Calculated properties

crystal  space group  theory  result  measured
CuAu2O4  I41/a  r2SCAN+U  density 8.15 g/cm³; energy above competing phases 60 meV/atom  -
orthorhombic antimony triselenide  -  r2SCAN+rVV10  density 5.74 g/cm³; energy above competing phases -51 meV/atom; cohesive energy 3.03 eV/atom  density 5.81 g/cm³ (orthorhombic), cohesive energy 2.82 eV per atom (heats of formation)
monoclinic Cu3HfTa3O11  No. 15  DFT-r2SCAN  density 8.43 g/cm³; energy above competing phases 40 meV/atom; cohesive energy 6.59 eV/atom  -
rhombohedral LaFeF6  No. 148  r2SCAN+U  density 5.37 g/cm³; energy above competing phases 70 meV/atom  -